amorphous InGaZnO4 with 6.9 OH per nm², reaction O-H* + SiCl4 → O-SiCl3* + HCl (first ligand exchange), 1.16 nm² cell | transition-state theory on RPBE//r2SCAN+rVV10 (remark: r2SCAN+rVV10 missed its lab check on barriers; a higher saddle may lie on the way; one patch of a glass that a learned potential made) | log10 reaction rate (s⁻¹ per free site, from the gas, 1 Torr, 100 °C): -6.3 | log10 reaction rate (s⁻¹ per free site, from the gas, 1 Torr, 200 °C): -4.8 | log10 reaction rate (s⁻¹ per free site, from the gas, 1 Torr, 300 °C): -3.7 | log10 reaction rate (s⁻¹ per free site, from the gas, 1 Torr, 400 °C): -3.0
gaseous AuCl(NH3), name: amminechlorogold | binary-encounter-Bethe (BEB) theory on Hartree-Fock orbitals with an ωB97M-V threshold (remark: not checked against measurements) | electron-impact ionisation rate coefficient for Maxwellian electrons at kT = 2 eV: 5.7e-16 m³/s | electron-impact ionisation rate coefficient for Maxwellian electrons at kT = 3 eV: 3.9e-15 m³/s
baddeleyite-type hafnium dioxide, F at the O position paired with Y at the Hf position (F_O–Y_Hf), charge +1, spin 1/2, on the O site with 3 Hf at a mean 2.08 Å, about C1 symmetry, nucleus: Y with 6 O at 2.15 to 2.40 Å and 1 F at 2.23 Å, part of the defect, 2.4 Å from the atom with the most spin | DD-PBE0 on HSE06 geometries | spin-up minus spin-down electron count in the atom's Voronoi cell: 0.001 electrons
elementary step CH3CH2CH* → CH3CH2C* + H* on the Al/Cu-terminated θ-CuAl2(101) surface | RPBE//rev-vdW-DF2 | ETS − EIS, with the adsorbed reactant as initial state: 1.22 eV
monoclinic zirconium oxide [No. 14], Zr interstitial (Zr_i), net magnetization 1 μB (q = +3), 0 μB (q = +2) | r2SCAN + one-dimensional multiphonon theory with HSE06 coupling (remark: other routes probably dominate; such values missed their lab check badly, and real capture can be far faster) | direct multiphonon-emission cross section for conduction-band electron capture at 300 K, q = +3: 1e-14 cm²
splitting of surface-bound CoCl2 into surface-bound CoCl and Cl on the Al/Co-terminated (110) face of CoAl already carrying 14.3 adsorbed aluminum atoms per square nanometer, A = 0.91 nm² | harmonic transition-state theory on rev-vdW-DF2 (remark: this method missed its lab check on clean surfaces' barriers) | log10 of the reaction probability per gas-surface collision at 300 °C: 0.0
the reaction SiH2Cl2* → SiH2Cl* + Cl* on Ni-terminated δ-Ni2Si(100) (axes b < a < c) precovered with 2.9 CH2CHCH2 per nm², 1.05 nm² cell | RPBE//rev-vdW-DF2 (remark: the layer rearranges into a higher form than its reference, and a lower one may exist) | ETS − EIS, with the adsorbed reactant as initial state: 1.12 eV | reverse activation barrier from the separately adsorbed products: 1.14 eV | apparent activation energy relative to the gas-phase reactant: 1.07 eV | ΔETS relative to the clean surface (gas-phase reference for both): 1.40 eV
antiparallel bilayer of GaSe-type AlS on PtS2 sliding from AbC AccA to AbC BaaB stacking, stacking listed bottom to top, anions in uppercase, layers strained to a common in-plane lattice constant | optB86b-vdW (remark: not checked against measurements) | lattice constant: 3.553 Å | change in the electrostatic potential step (top vacuum minus bottom vacuum): -84.8 mV | switchable 2D polarisation (half the magnitude of the change in vertical dipole per unit area): 0.375 pC/m | interlayer shear strength (τ_max) starting from AbC AccA stacking: 404 MPa
amorphous In-Zn-O with In:Zn = 1:5, Zn atom (bonded to 4 O at 1.97 to 2.06 Å), quenched sample no. 5, free of defects | HSE06 on r2SCAN geometries (remark: such values missed their lab check; a learned potential made the glass) | QCC C_Q for Zn-67: -7.8 MHz
amorphous phase of In-Ga-Zn-O with 5:1:3 cation stoichiometry, O vacancy holding two H (charge +2) | DFT (r2SCAN) (remark: not checked against measurements; a learned potential made the glass; without the cell's charged background, about 0.2 eV higher per unit of positive charge; with the core hole its sign may differ; some sites include a lasting rearrangement of the glass) | ΔBE(O 1s) (initial state, with defect minus without for the same atoms, mean over non-OH O at r ≤ 4 Å from the defect, 6-site average): 0.15 eV | initial-state O 1s binding energy shift (averaged over non-hydroxyl O within 4 Å of the defect, relative to the same atoms in the defect-free structure, minimum of 6 sites): 0.08 eV | highest of 6 per-site averages of the initial-state O 1s XPS binding energy shift for non-hydroxyl oxygen within 4 Å of the defect, with respect to the same atoms in its absence: 0.22 eV
ferroelectric LiNbO3 [R3c], Rh on Nb's site | r2SCAN with HSE06 band edges (remark: such peaks were too low in GaN) | luminescence peak if a centre of charge -2 captures a hole radiatively: 1.94 eV
cubic boron monophosphide [No. 216], tin on a phosphorus site at a coherent twin boundary (CTB) on (111), rotation-type twin, net charge -1, vs. the equivalent bulk site on whichever side of the polar fault is lower in energy | r2SCAN (VASP) (remark: not checked against measurements; uncertain by about 0.005 eV from the potential step across the fault) | relative energy of the site with local hexagonal stacking 1.0 Å from the fault midplane on the cation-face side: -0.164 eV | site energy E_site in cubic (ABC) stacking at a distance of 1.6 Å from the central plane of the fault in the anion-face direction: -0.032 eV | site energy at 3.6 Å from the fault center toward the cation face (cubic stacking): 0.004 eV | site energy E_site in cubic (ABC) stacking at a distance of 4.3 Å from the central plane of the fault in the anion-face direction: 0.051 eV | site energy E_site in cubic (ABC) stacking at a distance of 6.9 Å from the central plane of the fault in the anion-face direction: 0.047 eV
*Ru(CH2CHCHCH2)(CO)3 → *Ru(CH2CHCHCH)(CO)3 + *H on Ru(0001) predosed with hydrogen to 10.1 atoms nm⁻², A = 1.59 nm² | harmonic transition-state theory on RPBE//rev-vdW-DF2 (remark: a ligand is bound by another atom than usual; the search may have missed a lower arrangement of the layer; may be too fast, as any rise to the separated fragments isn't counted) | 200 °C forward rate constant, log10(k/s⁻¹): 7.6 | 300 °C forward rate constant, log10(k/s⁻¹): 8.6 | 400 °C forward rate constant, log10(k/s⁻¹): 9.3
monoclinic HfO2(001) slab supported on non-crystalline SiO2, O atom (bonded to 4 Hf at 2.17 to 2.24 Å; 3.1 Å from the defect's centre; 2.6 Å into the monoclinic HfO2 from the interface) at an O vacancy (charge -1; spin moment 1 μB; 0.8 Å into the monoclinic HfO2 from the interface) in a stack | PBEsol ΔSCF on HSE06 geometries (remark: atoms' shifts narrowly missed their lab check; one small model of the interface; the mean of any spin-split line) | O 1s core-level shift relative to the same atom in the defect-free structure: -0.24 eV
Ta(CH3)(NH)Cl2* → Ta(NH)Cl2* + CH3* on the N-terminated ε-TaN(10-11) surface | harmonic transition-state theory on optB88-vdW//rev-vdW-DF2 (remark: the same calculation in rev-vdW-DF2 missed its lab check on barriers; the barrier may be far too high, as the path may not begin at the reactant's lowest pose; DFT didn't follow the whole path) | 200 °C forward rate constant, log10(k/s⁻¹): 5.7 | 300 °C forward rate constant, log10(k/s⁻¹): 6.9 | 400 °C forward rate constant, log10(k/s⁻¹): 7.8 | log10 of the reverse rate constant in s⁻¹ at 300 °C, per site at unit coverages: 0.8
amorphous-phase Ga2O3, O atom (bonded to 3 Ga; 2.92 Å from the defect) at interstitial H (charge -1; as a hydroxyl; nearest metals Ga at 2.4 Å, Ga at 2.6 Å, Ga at 2.8 Å, Ga at 2.8 Å and Ga at 2.9 Å) | DFT (r2SCAN) (remark: such values missed their lab check; a learned potential made the glass; metals trap two of the electrons) | ¹⁷O quadrupole coupling constant (C_Q): 4.86 MHz | electric field gradient asymmetry parameter: 0.85
GaN(0001) with an overlayer of Al2SiO5, N atom (bonded to 4 Ga at 1.90 to 2.00 Å; 2.3 Å from the defect's centre; 6.2 Å into the GaN from the interface at the N face (000-1) of GaN) at interstitial H (charge -1; 4.9 Å into the GaN from the interface at the N face (000-1) of GaN) in a stack | hybrid DFT (HSE06) (remark: one small model of the interface) | nitrogen partial atomic charge (IAO scheme, ground state): -0.85 e
amorphous In-Ga oxide (In:Ga = 1:1), nearest metal to an H on metal at an O vacancy holding one H (charge -1; with two electrons trapped on metals) | HSE06 ΔSCF on r2SCAN geometries (remark: not checked against measurements; a learned potential made the glass; without the cell's charged background, about 0.2 eV higher per unit of positive charge; most sites may ionize in a larger cell; some sites aren't minima in HSE06; most sites are probably less stable than at charge +1) | mean In 3d core-level binding-energy shift over 12 In sites (relative to the In mean in the defect-free film): -0.24 eV | In 3d binding energy minus its mean value in the defect-free film (minimum over 12 In sites): -0.80 eV | In 3d core-level shift (CLS) from the mean In 3d BE of the defect-free film, maximum across the 12 sites that are In: 0.00 eV | mean In 3d binding-energy shift of the 9 sites coordinated by 4 O and 1 H, referenced to the mean for In in the defect-free film: -0.21 eV | mean In 3d binding-energy shift of the 3 sites coordinated by 5 O and 1 H, referenced to the mean for In in the defect-free film: -0.32 eV
the transition state of the gas-phase abstraction SiF4 + SiCl3 → SiF3 + SiCl3F, doublet path | ωB97X-D3(BJ) | d(Si–F) of the breaking bond: 1.82 Å | bond order (Mayer) of the Si–F bond undergoing cleavage: 0.62 | distance between the Si and F atoms of the bond being made: 1.91 Å | Mayer bond index for the forming Si-F bond: 0.53
α-cristobalite SiO2(101) with 4.9 single silanols per nm², band of the O-H stretch of hydrogen-bonded OH bonded to Si (one mode per cell) at the reacting site after the step O-SiMe3* + WF6 → O-WF5* + SiMe3F (earlier: SiMe3(NMe2) binds at O-H and loses NMe2 as HNMe2), 1.6 nm² cell | rev-vdW-DF2 (remark: such values missed their lab check in r2SCAN+rVV10; the product may have lower forms) | wave number (harmonic): 3653 cm-1
tetragonal niobium monophosphide [No. 109], unsupported (112) film with a thickness of 0.66 nm, made, 6 atomic planes, different top and bottom terminations (top: Nb), ordered array of 3.4 H adatoms per nm² on the upper surface | DFT (r2SCAN) (remark: not checked against measurements; for the clean film: magnetic here, unlike the bulk, perhaps spuriously) | [E(slab + n H) − E(slab) − (n/2) E(H2)]/n without ZPE: -0.86 eV
wurtzite gallium mononitride, In at the Ga position paired with Mn at the Ga position (In_Ga–Mn_Ga), charge -1, spin 5/2, about Cs symmetry, nucleus: Mn with 4 N at 2.06 to 2.07 Å, part of the defect and with the most spin | hybrid DFT (HSE06) (remark: not checked against measurements) | ⁵⁵Mn quadrupole coupling constant CQ: -7.72 MHz | asymmetry parameter η: 0.42
single Pt adatom at a type-A step edge (square microfacet) of Ti(0001) | transition-state theory on RPBE with PBEsol's prefactor (remark: the same calculation in r2SCAN+rVV10 missed its lab check on barriers) | adatom jump rate per path on the terrace at 25 °C: 1.4e+08 s⁻¹ | adatom jump rate per path on the terrace at 100 °C: 9.8e+08 s⁻¹ | adatom jump rate per path on the terrace at 250 °C: 8.8e+09 s⁻¹ | adatom jump rate per path on the terrace at 400 °C: 3e+10 s⁻¹
ZrSiO4 [I41/amd], F on O's site next to F on O's site, charge +1, spin 1/2, about C2 symmetry | r2SCAN on HSE06 geometries (remark: this charge is never the stable one) | N↑ − N↓ summed over all F atoms: 0.07 electrons | N↑ − N↓ summed over all O atoms: 0.15 electrons | N↑ − N↓ summed over all Si atoms: 0.02 electrons | N↑ − N↓ summed over all Zr atoms: 0.76 electrons
amorphous In-Ga oxide (In:Ga = 1:2), In atom (with a share of the trapped electrons; neighbours O at 2.13, 2.27, 2.31, 2.46 and 2.53 Å; nearest metal Ga at 2.64 Å; 1.68 Å from the defect) at an O vacancy (charge 0; the missing O was bonded to 2 In and 1 Ga; nearest metals Ga at 1.6 Å, In at 1.7 Å, In at 2.7 Å, In at 2.9 Å and Ga at 3.4 Å) | DFT (r2SCAN) (remark: such values missed their lab check, which had only other elements; a learned potential made the glass) | quadrupole coupling constant C_Q of ¹¹⁵In: -386 MHz | electric field gradient asymmetry parameter: 0.55
amorphous In-Ga-Zn oxide (In:Ga:Zn = 3:1:1), In atom (bonded to 6 O; 3.50 Å from the defect) at an O vacancy holding one H (charge +1; as H on metal; the missing O was bonded to 3 In and 1 Zn; nearest metals In at 2.1 Å, In at 2.2 Å, Zn at 2.6 Å, In at 2.7 Å and Zn at 2.9 Å) | HSE06 on r2SCAN geometries (remark: such values missed their lab check, which had only other elements; a learned potential made the glass) | quadrupole coupling constant C_Q of ¹¹⁵In: -129 MHz
transition state 3 of the Si(OSiH3)F2-OSiH3 + HF2⁻ reaction in water (Si–O scission pathway, cluster model of SiO2), 6 further explicit waters, etchant at 1 mol/L, associative path; at this point: H transfer | ωB97M-V/SMD//B3LYP-D4 | Wiberg bond order between the central Si and the leaving O: 0.44 | IAO partial charge of the central Si: 1.95 e | partial charge on the leaving oxygen from intrinsic atomic orbital analysis: -0.90 e
aqueous reaction of water with the InAs model cluster In(OH)2(H2O)-AsH2 that breaks the In–As bond, hydrolysis, 1 extra explicit water, pure water | DLPNO-CCSD(T)/CBS//B3LYP-D4 plus ωB97M-V/SMD solvation (remark: this method missed its lab check; includes the metal's uptake of water; the metal may hold too few waters) | ΔGRC relative to isolated reactants (T = 25 °C): 5.6 kJ mol⁻¹ | free energy of the first TS referenced to the isolated reactants, 3 H transferred, T = 25 °C: 113.8 kJ mol⁻¹ | free energy of the intermediate with respect to the isolated reactants at 25 °C (bond unbroken, no new group on the metal center except water): 54.1 kJ mol⁻¹ | Gibbs free energy of TS2 (In–As bond cleavage) relative to the separated reactants at 25 °C: 62.7 kJ mol⁻¹
amorphous phase of In-Ga-Zn-O with 3:2:1 cation stoichiometry, Ga atom (bonded to 4 O; to 5 O without the defect; 2.31 Å from the defect) at an O vacancy holding one H (charge -1; as H on metal; the missing O was bonded to 2 In and 2 Ga; nearest metals Ga at 1.6 Å, Ga at 1.7 Å, In at 2.5 Å, In at 2.9 Å and In at 3.5 Å) | DFT (r2SCAN) (remark: not checked against measurements; a learned potential made the glass; metals trap two of the electrons, and in HSE06 such forms are almost never as stable as charge +1; includes a lasting rearrangement of the glass; without the cell's charged background, about 0.2 eV higher per unit of positive charge; with the core hole its sign may differ) | initial-state contribution to the Ga 1s binding energy shift from the average over Ga atoms in the defect-free film: 0.34 eV | initial-state Ga 1s core-level binding energy shift relative to the same atom in the defect-free structure: 0.43 eV
amorphous-phase In2O3, O atom (bonded to 4 In; 3.18 Å from the defect) at an O vacancy holding one H (charge +1; as H on metal; the missing O was bonded to 4 In; nearest metals In at 2.2 Å, In at 2.3 Å, In at 2.3 Å, In at 2.6 Å and In at 3.9 Å) | DFT (r2SCAN) (remark: not checked against measurements; a learned potential made the glass; without the cell's charged background, about 0.2 eV higher per unit of positive charge; with the core hole its sign may differ) | initial-state contribution to the O 1s binding energy shift from the average over O atoms in the defect-free film: 0.04 eV | initial-state O 1s core-level binding energy shift relative to the same atom in the defect-free structure: 0.18 eV
RuAl(110)/Pca2_1-Hf0.5Zr0.5O2(001)/RuAl(110) heterostructure under short-circuit boundary conditions, 8 cation planes thick, ordered alloy, CsCl-type RuAl strained to fit the film, abrupt single-domain model, polarization counted from cubic fluorite, with 1/2 O added for each outermost cation at its top interface | r2SCAN+rVV10 (remark: not checked against measurements; such voltages were far off in lab checks, mostly with the wrong sign) | built-in voltage Vbi (top minus bottom electron barrier, D = 0): 0.00 V
galena (lead sulphide) [No. 225], Re at the Pb position (Re_Pb), under the most favourable growth conditions for the dopant, Δμ_Re = 0 eV and Δμ_Pb = -0.31 eV relative to the elemental phases | r2SCAN+rVV10 with HSE06 band edges (remark: the defect may not keep this charge in a larger cell; not checked against measurements) | charge-state +3 formation energy (EF at the VB maximum): 1.47 eV